First-principles data

CaAlAsO (P6₃mc) by r2SCAN+D3(BJ)-ATM → harmonic average of the effective mass of holes over crystal directions 0.350 m₀
ZrSiN₂O (Cc) by r²SCAN (remark: doubtful) → harmonic average of the effective mass of holes over crystal directions 2.024 m₀
HfTeH₂ (R3m) by mBEEF → harmonic average of the effective mass of holes over crystal directions 0.282 m₀
Ba₃SSe₂ (P-3m1) by TASK → harmonic average of the effective mass of holes over crystal directions 0.677 m₀
Ru₄As₆BiP (Cm) by HSEsol (remark: doubtful) → harmonic average of the effective mass of holes over crystal directions 0.259 m₀
HfSnPtSe6 (P312) by BEEF-vdW → harmonic average of the effective mass of holes over crystal directions 0.416 m₀
HgCdZn₂Se₄ (Pmm2) by GGA-PBEsol (remark: doubtful: the gap is so narrow that the bands may be inverted) → harmonic average of the effective mass of holes over crystal directions 0.085 m₀
Zn₂SnSe₄ (P-42m) by HSE → harmonic average of the effective mass of holes over crystal directions 0.366 m₀
NaYAs₂O₇ (C2) by WC (remark: doubtful) → harmonic average of the effective mass of holes over crystal directions 3.849 m₀
SrCaLi₂P₂ (P-3m1) by LDA (VWN) → harmonic average of the effective mass of holes over crystal directions 0.245 m₀
ZnGa₄As₄S (R3m) by GGA-PBEsol → harmonic average of the effective mass of holes over crystal directions 0.105 m₀, Voigt–Reuss–Hill shear modulus 41.41 GPa, E_Hill 103.8 GPa, elastic stiffness constant C11 133.6 GPa, elastic stiffness constant C12 42.25 GPa
LiSbTe₂ (R-3m) by MVS → harmonic average of the effective mass of holes over crystal directions 0.645 m₀
Na₆Al₂AsP₃ (Cm) by GGA-PBEsol (remark: doubtful) → harmonic average of the effective mass of holes over crystal directions 1.523 m₀
Be₂AsP₇ (P1) by r²SCAN → harmonic average of the effective mass of holes over crystal directions 1.071 m₀, Voigt–Reuss–Hill shear modulus 43.48 GPa, E_Hill 105.0 GPa, Poisson's ratio νH in the Hill approximation 0.207, isotropic aggregate VP 6.377 km s⁻¹
Ba₂MgO₃ (Immm) by BEEF-vdW (remark: doubtful) → harmonic average of the effective mass of holes over crystal directions 1.542 m₀
Zn₂Sn₂SbP₃ (C2) by optB88-vdW (remark: doubtful: the gap is so narrow that the bands may be inverted) → harmonic average of the effective mass of holes over crystal directions 0.064 m₀
Zr₃PtS₃Se₅ (P3m1) by vdW-DF2 (remark: doubtful: the gap is so narrow that the bands may be inverted) → harmonic average of the effective mass of holes over crystal directions 0.303 m₀
LiCdSBr (P3m1) by v2-sregTM (remark: doubtful) → harmonic average of the effective mass of holes over crystal directions 0.480 m₀
ZrGe₂N₄ (R3m) by AK13 (remark: doubtful) → harmonic average of the effective mass of holes over crystal directions 0.629 m₀
AuPO4 (I-4) by r²SCAN (remark: doubtful: two programs disagree under PBEsol) → harmonic average of the effective mass of holes over crystal directions 3.127 m₀
Sc₂AlN₃ (P2/m) by r²SCAN → harmonic average of the effective mass of holes over crystal directions 0.352 m₀, Voigt–Reuss–Hill shear modulus 168.8 GPa, E_Hill 404.4 GPa, Poisson's ratio νH in the Hill approximation 0.198, isotropic aggregate VP 10.34 km s⁻¹
CsLiSeO₄ (F-43m) by GGA-PBEsol (remark: doubtful) → harmonic average of the effective mass of holes over crystal directions 2.726 m₀
Cd₃Zn₃S₄Te₂ (P3m1) by GGA-PBEsol → harmonic average of the effective mass of holes over crystal directions 0.223 m₀, Voigt–Reuss–Hill shear modulus 21.14 GPa, E_Hill 56.60 GPa, elastic stiffness constant C11 88.52 GPa, elastic stiffness constant C12 46.42 GPa
Sc₃InO₆ (P-3m1) by mTASK → harmonic average of the effective mass of holes over crystal directions 0.926 m₀